Compound, Space group, Case, Functional, Result
GaAlO2, R-3m, +2.4% uniaxial strain along [1-100], mBEEF, "density of states within about 0.2 eV of the Fermi level 0.032 states/eV per atom; energy relative to the unstrained cell 6.464 meV/atom; uniaxial stress, positive in tension 7.792 GPa"
SbP3O4F4, P1, -, r2SCAN+D4, electron effective mass 0.94 m_e
Ba2Sc2O5, P4/mmm, lattice parameters set to Ba2In2O5 values, LC-ωPBE+SOC, calculated band gap 8.1 eV
SrCu2Sn2, C2/m, -, DFT-HSE06, lowest optical phonon at the zone centre (negative if imaginary) 92.98 cm⁻¹
ScZrGe2As2, P4mm, -, DFT-HSE06, formation energy -0.7 eV/atom
Ti3C2N, P-3m1, -, HSE12s, calculated band gap 0.0 eV
Bi3O4Cl, P4/mmm, lattice parameters set to Bi3O4Br values, r2SCAN+D4, lowest optical phonon at the zone centre (negative if imaginary) 52.45 cm⁻¹; mean electronic relative permittivity 5.577; long-wavelength refractive index (mean over directions) 2.362; birefringence (extraordinary less ordinary index) -0.168
Sr2SI2, R-3m, -, vdW-DF3-opt2, calculated band gap 2.8 eV